Calculated properties

Task: estimate the r²SCAN result for NaMn4Ge2 in P4/nmm.
Answer: theoretical density 5.49 g cm⁻³, formation energy with respect to competing phases 2 meV per atom, cohesive energy per atom 3.27 eV/atom and DOS at E_F 0.53 per eV per atom

Q: What does r²SCAN give for Mg7Cd5O12 in P-3m1?
A: The theoretical density is 5.89 g cm⁻³, the formation energy with respect to competing phases is 60 meV per atom and the cohesive energy per atom is 4.34 eV/atom.

Q: What does r2SCAN+U give for GaVO4 in C2221?
A: The theoretical density is 2.82 g cm⁻³ and the formation energy with respect to competing phases is 36 meV per atom.

Task: estimate the HSE06, as a correction to r2SCAN+rVV10 result for a (10-10)-oriented Cd(OH)F surface in P63mc (atoms: as cut).
Answer: HSE06 ionisation potential (IP) 8.86 eV and electron affinity χ calculated with HSE06 4.97 eV

Q: What does GGA-PBEsol give for a dilute Cr solute in HfW7 in Im-3m?
A: The solution energy of Cr on the W site is 0.40 eV, the enthalpy of solution of Cr substituting for W at the solubility limit is 0.40 eV and the Cr_W defect relaxation volume ΔV_rel is -3.6 Å³.

Q: What does HSE give for H2Si2O3 in C2?
A: The computed direct band gap is 8.44 eV.

Task: estimate the r²SCAN result for the (0001) surface of Ti4Ag2SiC2 in P63/mmc.
Answer: surface energy per unit area 0.84 J m⁻²

Q: What does r2SCAN+rVV10 give for LaOs2B2 in Fddd?
A: The shear modulus G is 67 GPa and the Young's modulus is 182 GPa.

Q: What does r2SCAN+rVV10 give for PbZn31Te32 in Pm?
A: The theoretical density is 5.75 g cm⁻³, the formation energy with respect to competing phases is 23 meV per atom and the cohesive energy per atom is 2.63 eV/atom.

Task: estimate the r2SCAN+rVV10 result for GaGeSb in P-3m1.
Answer: bulk modulus B 58 GPa

Q: What does HSE give for Ho2Te3 in C2/m (remark: 4f levels left out)?
A: The computed direct band gap is 1.99 eV and the bandgap calculated with spin–orbit coupling (SOC) is 1.11 eV.

Task: estimate the r²SCAN result for a (0001)-oriented Ti9Mo6N14 surface in P63/mcm.
Answer: surface energy per unit area 1.88 J m⁻²

Q: What does HSE give for Tl2SrO2 in R-3m?
A: The computed direct band gap is 2.67 eV, the bandgap calculated with spin–orbit coupling (SOC) is 2.35 eV, the theoretical density is 8.10 g cm⁻³ and the formation energy with respect to competing phases is -28 meV per atom.

Task: estimate the r²SCAN result for DyPaO4 in P42/mmc.
Answer: heat of formation -4.04 eV/atom

Q: What does r2SCAN+rVV10 give for Bi6CuZr6S19Cl5 in Pmn21?
A: The heat of formation is -1.21 eV/atom.

Q: What does HSE give for Cu2HgSnTe2Se2 in C2?
A: The computed direct band gap is 0.37 eV and the bandgap calculated with spin–orbit coupling (SOC) is 0.24 eV.

Q: What does r2SCAN+rVV10 give for GaThTe3 in R-3?
A: The heat of formation is -0.90 eV/atom.

Task: estimate the r²SCAN result for a (10-1)-oriented ordered Ni2Sn0.5Ge0.5 surface in P21/m (ISPIN = 1).
Answer: WF 4.65 eV

Task: estimate the r2SCANh result for GeSiS4 in I-4.
Answer: heat of formation -0.59 eV/atom

Q: What does the study of adsorption in HSE06 (starting from r2SCAN's structures) give for the (110) surface of Mo3Al2C in P4132?
A: The energy of hydrogen adsorption with the Heyd–Scuseria–Ernzerhof (HSE06) functional is -0.96 eV, the energy of nitrogen adsorption with the Heyd–Scuseria–Ernzerhof (HSE06) functional is -1.17 eV and the HSE06 adsorption energy of H relative to that of N is 0.20 eV.

Q: What does r²SCAN give for BeAl2SiO6 in Cmcm?
A: The heat of formation is -3.13 eV/atom.

Q: What does r²SCAN give for Sc5O4N2 in Cmcm?
A: The heat of formation is -3.08 eV/atom.

Q: What does r2SCANh give for WP2 in Cmc21?
A: The magnetic moment per atom is 0.00 Bohr magnetons per atom.

Q: What does r2SCAN+rVV10 give for ZnV2O6 in P42/mnm?
A: The magnetic moment per atom is 0.00 Bohr magnetons per atom.